DFT results

With DFT-PBEsol, we obtain for BaZnIn3 [I-4m2] a density of states within about 0.2 eV of the Fermi level of 0.372 states/eV per atom, an elastic constant C11 of 62.75 GPa, an elastic constant C12 of 25.41 GPa, an elastic constant C13 of 37.60 GPa, an elastic constant C33 of 70.07 GPa and an elastic constant C44 of -5.49 GPa.

With DFT-PBEsol, we obtain for orthorhombic Mo2Pb3Sb (molybdenum lead antimonide) [Fmm2, no. 42] a theoretical band gap of 0.00 eV.